formula & symmetry & system & method & remark & result \\
\hline
YCoRuGe2 & I-4m2 & (100) surface, 6.1 Å film & MACE-MPA-0 (machine-learned potential) & - & surface energy per unit area 1.66 J/m2 \\
copper(III) fluoride & - & neutral vacancy on the F sublattice in a sheet, supercell of 32 atoms & DFT (PBEsol) & doubtful & E$_{vac}$ − E$_{VBM}$ 8.91 eV \\
Al$_4$CN$_2$O & No. 121 & neutral C-on-N antisite, supercell of 40 atoms & DD-RSH-CAM & - & calculated energy of the lowest unoccupied state relative to the highest occupied state 1.962 eV; M$_{tot}$ per cell 1 Bohr magnetons; max. atomic spin moment m$_s$ 0.396 Bohr magnetons \\
Li2PbO3 & - & (010) film, about 14 Å thick, with Sn for the outermost Pb & r2SCAN meta-GGA & - & EA 4.56 eV \\
ScZr$_2$NbC$_4$ & No. 74 & - & r2SCAN+rVV10 & - & volume 12.3 A^3/atom \\
MnCoFe$_6$Ni$_{16}$ & No. 65 & - & PET-OMat-S (machine-learned potential) & - & polycrystalline transverse sound velocity 3.199 km/s; Debye temperature from elastic constants 475.9 K \\
Sr2SnO4 & Cmce & (110) surface, 13.0 Å film & HSE06 hybrid DFT & - & average nearest-neighbor distance 2.133 Å; film thickness measured between the outermost atomic centers 12.27 Å; minimum interatomic distance 1.950 Å \\
Hf$_5$Ru$_4$In & No. 123 & (101) facet, slab thickness = 9.4 Å & WC & - & work function Φ 3.37 eV \\
ordered W$_{0.5}$Mo$_{0.5}$SSe & - & Sb-for-Se substitution (next to 2 Mo and 1 W) in a sheet, 1 of 12 replaced & GFN1-xTB (tight binding) & - & calculated largest eigenvalue gap in the neighborhood of the Fermi level 1.186 eV; calculated energy of the lowest unoccupied state relative to the highest occupied state 0.000 eV \\
Y$_6$BSe$_3$S$_2$ & No. 12 & (010) facet, slab thickness = 17.6 Å & HSE06 hybrid DFT & - & near-Fermi-level density of states (DOS, window half-width ≈ 0.2 eV) 0.333 states/eV per atom \\
MnNiN$_2$ & No. 122 & - & MACE-MPA-0 (machine-learned potential) & - & C$_{44}$ 40.04 GPa; Poisson's ratio (Hill) 0.370; longitudinal sound speed in the polycrystalline material 5.540 km/s; polycrystalline transverse sound velocity 2.518 km/s; Debye temperature from elastic constants 393.3 K \\
ordered Sr$_2$CaSn$_{0.5}$Ge$_{0.5}$Te$_4$ & No. 12 & - & HSE06 hybrid DFT & - & ΔH$_{mix}$ relative to Sr$_2$CaSnTe$_4$ (P2/m) and Sr$_2$CaGeTe$_4$ (P2/m) 2.153 meV atom⁻¹ \\
In$_3$Se$_4$ & No. 166 & Pt-for-In substitution (6-fold site), 1 of 12 replaced & HSE12s & - & near-Fermi-level density of states (DOS, window half-width ≈ 0.4 eV) 0.126 states/eV per atom \\
CsRb3Mg4P4 & I4mm & - & DFT-LDA & - & harmonic mean of the directional hole effective masses 0.734 m0 \\
Fe3Ni7 & C2/m & - & PET-OMat-S (machine-learned potential) & without LO-TO splitting & top zone-centre optical mode 277 cm⁻¹ \\
MgCu$_2$SnSe$_4$ & No. 111 & I-for-Se substitution, 6.25% I doping & DFT (PBEsol) & - & near-Fermi-level density of states (DOS, window half-width ≈ 0.4 eV) 0.146 states/eV per atom \\